{"formula": "SSeV", "sg": "No. 187", "case": "-1% equibiaxial strain in (0001)", "xc": "r2SCAN+rVV10", "density of states within about 0.2 eV of the Fermi level [states/eV per atom]": 0.249, "spin polarisation near the Fermi level [%]": -20.41, "largest spin moment on one atom [μB]": 1.009}
{"formula": "Mg2O3Zn", "sg": "No. 164", "case": "+1% equibiaxial strain in (0001)", "xc": "LDA", "volume [Å³ per atom]": 9.3}
{"formula": "sodium orthothioborate", "sg": "No. 15", "case": "[001]–[010] shear strain: +4.5%", "xc": "PBEsol", "energy relative to the unstrained cell [meV/atom]": 1.260, "shear stress [GPa]": 0.442}
{"formula": "platinum(II) sulfide", "sg": "No. 131", "case": "(001)-plane biaxial strain: +2%, cell clamped out of plane", "xc": "SevenNet-0 (machine-learned potential)", "remark": "without LO-TO splitting", "highest zone-center phonon frequency [cm⁻¹]": 374}